Cu2VS4 (space group P-42m) / rVV10 / lowest optical phonon at the zone centre (negative if imaginary): 75.30 cm⁻¹
RhSn<sub>4</sub> (space group P4/nbm) / DFT (PBEsol) / lowest optical phonon at the zone centre (negative if imaginary): 51.56 cm⁻¹
Sc<sub>2</sub>PtPdGa<sub>4</sub> (space group Amm2) / PET-OMAD-S (machine-learned potential) / lowest optical phonon at the zone centre (negative if imaginary): 80.18 cm⁻¹
Co<sub>2</sub>Ni<sub>2</sub>Cu<sub>3</sub> (space group R-3m) / DFT (PBEsol) / lowest optical phonon at the zone centre (negative if imaginary): 61.14 cm⁻¹